Simulation summary

TiTaCu in P4/nmm, at 3 GPa
functional: HISS
computed energy band gap: 0.00 eV

CoW in Pm-3m
functional: SCAN
remark: not the ground state; doubtful
average Fermi velocity: 5.067 10⁵ m/s

silver(I,III) oxide in P4_2/mmc
functional: r2SCAN
DOS near E_F (about ±0.2 eV): 0.426 states/eV per atom
average Fermi velocity: 3.696 10⁵ m/s
modulus of rigidity (Hill average): 7.86 GPa
Hill-averaged Young's modulus: 23.07 GPa
elastic constant C11: 140.0 GPa
elastic constant C12: 83.09 GPa

LiPd2Sn in Fm-3m
functional: HSE06
DOS near E_F (about ±0.2 eV): 0.322 states/eV per atom
average Fermi velocity: 10.76 10⁵ m/s